Simulation summary

Calculations on Ca2Bi2Se5 in P-3m1 with rVV10 yield a theoretical width of the largest electronic gap close to E_F of 0.688 eV and a theoretical energy gap between occupied and unoccupied states of 0.688 eV. With SevenNet-l3i5 (machine-learned potential), we obtain for a neutral antimony vacancy defect (site 4 of 6) in monoclinic In3Ga4AsSb6 in #8 (42 atoms per supercell, pure elements as reference) an E_form of 1.89 eV. Calculations on orthorhombic HfNiSi3 in #65 with r²SCAN yield a N(E) within ~0.2 eV of E_F of 0.189 states/eV per atom. With r²SCAN, we obtain for a (100) slab of FeCo4Ge (slab thickness of about 15 Å, indexed in the ordered cell, Co atoms nearest the surface replaced with Pt) a magnetic moment of 1.32 μB/atom. Calculations on the orthorhombic ordered Sn0.5Ge0.5(001) surface in #51 (12.3 Å slab, dangling bonds saturated with H) with PBEsol yield a WF of 4.50 eV. With r²SCAN, we obtain for neutral interstitial fluorine in tetragonal Sr2Zr2Sb2OF2 in #139 (36 atoms per supercell, pure elements as reference) an E_form of -3.31 eV. With MACE-MPA-0 (machine-learned potential), we obtain for monoclinic Sc8CdAg3 in #12 a polycrystalline transverse sound velocity of 2.332 km/s and a Debye characteristic temperature from elastic data of 273.8 K. Calculations on the (110) surface of Ti2TaFe in P4/mmm (12.6 Å film) with r²SCAN+rVV10 yield a surface energy σ of 2.60 J m-2. With PBEsol+DMFT, we obtain for the tetragonal VAu8(110) surface in #139 (thickness t = 12.3 Å) (remark: not the ground state) a largest long-lived d-shell local moment in the paramagnetic state of 3.139 μ_B and a max. d-shell μ_inst of 3.337 μ_B. With r²SCAN, we obtain for Ti3TaMo8 in Immm a heat of formation of -0.16 eV atom⁻¹. Calculations on the pyrite palladium diselenide(010) surface (thickness t = 6.0 Å) with PBEsol yield a surface energy σ of 0.32 J m-2. Calculations on a neutral hydrogen interstitial defect in tetragonal vanadium disilicide in #139 (calculated in a cell of 27 atoms) with optB88-vdW yield a N(E) within ~0.4 eV of E_F of 0.406 states/eV per atom.